First-principles data

At the r²SCAN level, tetragonal La₂Rh₃AgGe₄ (P4̄m2, No. 115) shows an interband ε2 (3 eV) of 8.6 and an interband ε2 (5 eV) of 7.4.
According to r2SCAN+rVV10, orthorhombic SrGaSb (Pnma, No. 62) has an interband ε2 (3 eV) of 14 and an interband ε2 (5 eV) of 6.4.
At the r2SCAN shifted to the HSE06 gap + spin-orbit coupling level, Bi3SbS6 (P21/m) shows a calculated onset above band gap of 0.12 eV, an onset of direct absorption at 10 per μm of 1.80 eV, a direct absorption at 589 nm of 19 per μm and an efficiency of an ideal solar cell 0.5 μm thick by direct absorption of 29.3 %.
According to r²SCAN, orthorhombic Ca₃Co₂Ge₇ (Cmmm, No. 65) has a states at the Fermi level per eV per atom of its element (Ca 3d) of 0.26, a states at the Fermi level per eV per atom of its element (Co 3d) of 1.01, a states at the Fermi level per eV per atom of its element (Ge 4s) of 0.067 and a states at the Fermi level per eV per atom of its element (Ge 4p) of 0.34.
According to r2SCAN+rVV10, monoclinic In₂Sn₂S₅ (C2/m, No. 12) has a bulk modulus of 37 GPa.
At the r²SCAN level, La3Ag4Si4 (Immm) shows a colour CIELAB (L*) of 75, a colour CIELAB (a*) of -1, a colour CIELAB (b*) of -3 and a colour CIELAB (C*) of 3.
At the r2SCAN+U level, monoclinic CaMn₄O₈ (C2/m, No. 12) shows a field gradient Vzz (Ca) of -5.05 ×10²¹ V/m², a field gradient's asymmetry (Ca) of 0.30, a quadrupole coupling size (Ca) of 4.98 MHz and a highest NQR line (Ca) of 1.06 MHz.
At the r²SCAN level, orthorhombic Y₂Cu₂Ag (Cmmm, No. 65) shows a wavelength (dip in reflectance) of 430 nm and a reflectance (dip in reflectance) of 39 %.